DFT results

Crystal, Symmetry, System, Method, Remark, Result
aluminium nitride (AlN), "P63mc, no. 186", "N primary knock-on atom (PKA), wurtzite, PKA bonded to 4 Al, 192-atom supercell at 0 K, launched toward a bonded neighbor about 3° off that bond axis, 3° from the direction to a bonded neighbor, 71° from the c axis, impact parameter 0.1 Å with the Al atom 1.9 Å ahead", r²SCAN molecular dynamics, -, farthest excursion of the struck atom (after a recoil of 35.7 eV) 1.73 Å; farthest excursion of the struck atom (after a recoil of 39.1 eV) 1.79 Å; farthest excursion of the struck atom (after a recoil of 42.8 eV) 1.85 Å
polar orthorhombic (Pca21) Hf0.5Zr0.5O2 with Ca on 6.25% of the cation sites and compensating vacancies on 3.12% of the O sites, -, "(111) film at +2% biaxial strain, one quasi-random Hf15Zr15Ca2O62 cell, single domain, axis 1 the long one and 3 along the polarization as counted from fluorite", r²SCAN, not checked against measurements, "piezoelectric constant d33,f of a clamped film (along its normal) 3.09 pm/V"
a Si dangling bond (backed by two Si and one O) near the interface of HfO2/SiO2 on Si(001), -, "0.5 Å into the Si from interface 4, the lower (001) face of Si against SiO2, total charge +1, reaction: Si-H + H on an anion → bare Si + H2", r²SCAN, one path at one site in one model; the reactants have a lower arrangement; the same calculation in HSE06 missed its lab check, forward barrier 0.75 eV; reaction energy (final less initial state) 0.15 eV
[Ge(H2O)4]²⁺ = [Ge(OH)(H2O)2]⁺ + H2O + H⁺ (aqueous), -, -, ωB97M-V/SMD//B3LYP-D4 with 12 explicit outer waters, this method missed its lab check; the method's mean absolute error on like measurements is 1.6 log units, pKa at 25 °C -2.7; standard Gibbs energy of reaction at 25 °C -15.5 kJ/mol
"methylated amorphous SiO2 (a model of SiOCH), with 2.8 Si-CH3 and 1.4 OH per nm²", -, "reaction Hthd → thd* + H* (by O-H scission, opening one of the surface's Si-O bonds; Hthd = 2,2,6,6-tetramethyl-3,5-heptanedione (enol)), 1.45 nm² cell, gas at 10 Pa", transition-state theory on HSE06-D3(BJ)//r²SCAN+rVV10, r2SCAN+rVV10 missed its lab check on sticking probabilities; one patch of a glass that a learned potential made; the slab may have a lower form; with estimated vibrations, log10 of the rate constant of the reaction from the adsorbed state in s⁻¹ (250 °C) -4.7
GeH4/(2×2)-O/Ir(111) with a quarter monolayer of fcc-site O, -, "coverage 0.98 per nm², reacted: split into GeH2 (on Ir) and 2 × H (on Ir), 2 Ge-H bonds opened", r²SCAN+rVV10, not checked against measurements; other products may be lower, reactive adsorption energy from the gas (negative if exothermic) -2.55 eV
NMe3 adsorbed on a free monolayer of MoS2, -, "coverage 0.72 per nm², intact", r²SCAN+rVV10, -, shortest nonbonded distance from adsorbate N to surface S 3.28 Å
*SiCl2 → *SiCl + *Cl over Ni(111), -, -, RPBE//rev-vdW-DF2, -, activation barrier from the adsorbed reactant 0.22 eV; energy of the transition state relative to the gas-phase reactant -1.78 eV